wurtzite AlN (P63mc), interstitial H next to interstitial H, charge -1, spin 1/2, about C3v symmetry, nucleus: Al with 4 N at 1.87 to 1.90 Å, 3.67 Å from the atom with the most spin, mean of 3 alike
functional: DD-PBE0 on HSE06 geometries
remark: this charge is never the stable one; the isotropic part lacks core polarization
isotropic ²⁷Al HFCC: 3.63 MHz
axial hyperfine coupling constant b of ²⁷Al with A∥ = a + 2b: 0.43 MHz